Calculated properties

uncovered Ru(0001) compared with a SiOCH surrogate, methylated amorphous SiO2 carrying 2.8 Si-bound CH3 and 1.4 OH per nm², initial uptake of tricarbonyl(trimethylenemethane)ruthenium after the inhibitor aniline (100 Pa; a full layer wherever it stays), precursor at 10 Pa by transition-state theory on rev-vdW-DF2//r2SCAN+rVV10 (no better than guessing on published processes) (remark: this method missed its lab check on sticking probabilities; first steps on ideal surfaces, not a film's selectivity; one patch of a glass that a learned potential made; the limits are for a further step that takes 1 s or no time; the slab may have a lower form; this approach missed its lab check on selectivity; uptake on Ru(0001) may be too high; uptake on SiOCH is rough) → lower limit of log10 r_uptake(Ru(0001)) − log10 r_uptake(SiOCH) at 250 °C 9.9, lower limit of log10 r_uptake(Ru(0001)) − log10 r_uptake(SiOCH) at 350 °C 9.0, upper limit of the common logarithm of the uptake rate on Ru(0001) divided by that on SiOCH, 250 °C 12.3, upper limit of the common logarithm of the uptake rate on Ru(0001) divided by that on SiOCH, 350 °C 13.1